Calculated properties

Calculations on random substitution of nitrogen by chlorine in hexagonal TaN (P-6m2) (12% of N sites, equivalent to 5.9 per 100 total lattice sites) with GGA-PBEsol yield a shortest distance from Cl to the nearest Cl of 2.78 Å, a shortest distance from Cl to the nearest N of 2.86 Å, a shortest distance from Cl to the nearest Ta of 2.30 Å, a shortest distance from N to the nearest N of 2.82 Å, a shortest distance from N to the nearest Ta of 2.11 Å and a shortest distance from Ta to the nearest Ta of 2.59 Å.